| crystal | symmetry | case | method | remark | result |
|---|---|---|---|---|---|
| intermetallic SrMgHfPt$_{2}$ | #22 | - | MACE-MPA-0 (machine-learned potential) | - | frequency of the highest optical mode at Γ in the computed cell 262.9 1/cm |
| In4AlAs5 | R3m | - | DFT (PBEsol) | without LO-TO splitting | highest Γ-point phonon frequency 349 1/cm |
| hafnium zirconium iridium arsenide HfZrIr$_{2}$As$_{2}$ | #115 | - | PET-OMat-S (machine-learned potential) | - | formation energy -0.91 eV atom⁻¹ |
| yttrium lutetium gallium oxide Y$_{2}$LuGaO | #123 | pressure: 15 GPa | DFT (LDA) | - | near-Fermi-level density of states (DOS, window half-width ≈ 0.2 eV) 0.440 states/eV per atom |
| NbNi2 | Immm | - | DFT (r2SCAN) | - | formation energy -0.22 eV atom⁻¹ |
| lithium barium tin oxide Li$_{2}$BaSnO$_{4}$ | #121 | in the Li$_{2}$BaGeO$_{4}$ lattice | hybrid DFT (HSE06) | - | theoretical E$_{g}$ (direct) 4.409 eV |
| ordered Mo$_{0.75}$W$_{0.25}$N | #187 | uniaxial strain ε = -1.6% along [11-20] | DFT (r2SCAN) | without LO-TO splitting | highest Γ-point phonon frequency 609 1/cm |
| ordered Sn$_{0.125}$Si$_{0.875}$ | #35 | - | DFT (PBEsol) | - | G$_{VRH}$ 37.45 GPa; aggregate Young's modulus Y (VRH) 96.64 GPa; Poisson's ratio (Voigt–Reuss–Hill average) 0.290; empirical Vickers hardness estimate 5.656 GPa; longitudinal sound speed in the polycrystalline material 6.645 km s⁻¹; polycrystalline transverse sound velocity 3.614 km s⁻¹ |
| KPS2 | P-3m1 | - | PET-OMat-S+D3(BJ) (machine-learned potential) | - | lowest zone-center optical phonon frequency (negative if imaginary) -140.0 1/cm |
| scandium gallium nitride ScGa$_{2}$N$_{3}$ | #36 | - | DFT (r2SCAN) | - | theoretical E$_{g}$ (direct) 2.940 eV |
| Cs2KBr3 | P-3m1 | - | MS0 | - | theoretical E$_{g}$ (direct) 5.062 eV |
| rubidium sodium magnesium antimonide RbNaMg$_{2}$Sb$_{2}$ | #99 | - | SG4 | - | electron effective mass m* 0.14 m_e |
| BaSiSe$_{3}$ | #12 | - | DFT (PBEsol) | - | Debye temperature from elastic wave velocities 169.4 K |
| CsSnCO$_{3}$F | #187 | - | mBJ | doubtful | electron effective mass m* 0.73 m_e |
| intermetallic TaNiGa | #216 | - | PET-OMat-S (machine-learned potential) | - | formation energy -0.33 eV atom⁻¹ |
| Ni5AuPd2 | Cmmm | - | HISS | - | near-Fermi-level density of states (DOS, window half-width ≈ 0.4 eV) 0.206 states/eV per atom; spin polarization around the Fermi energy -8.74 %; maximum site-projected spin moment 1.024 Bohr magnetons |
| Be3CdTe4 | P-43m | - | GFN1-xTB (tight binding) | - | lowest zone-center optical phonon frequency (negative if imaginary) 74.47 1/cm |
| Na2Al2SSe3 | C2 | on the lattice of Ag2Al2SSe3 | hybrid DFT (HSE06) | - | theoretical E$_{g}$ 4.27 eV |
| CuRhAl2 | P4/mmm | - | PBEsol+DMFT | - | max. long-lived d moment (PM state) 0.051 Bohr magnetons; largest instantaneous d-shell moment m$_{inst}$ 1.082 Bohr magnetons; quasiparticle mass enhancement 1.041 |
| intermetallic MgScCu$_{2}$ | #225 | - | hybrid DFT (HSE06) | - | bulk modulus B 79 GPa |
| MgLa2Ag | Fm-3m | - | r²SCAN+SOC | - | formation energy -0.13 eV atom⁻¹ |
| intermetallic Ti$_{2}$IrAg | #123 | - | PBEsol+DMFT | - | max. long-lived d moment (PM state) 0.232 Bohr magnetons; largest instantaneous d-shell moment m$_{inst}$ 1.635 Bohr magnetons; quasiparticle mass enhancement 1.231 |
| ordered Hg$_{0.6}$Zn$_{0.4}$Te | #44 | - | B3LYP | - | theoretical E$_{g}$ (direct) 0.860 eV |
| beryllium zinc sulfide BeZnS$_{2}$ | #115 | pressure: 3 GPa | GW (G0W0@PBE) | - | theoretical E$_{g}$ (direct) 4.358 eV |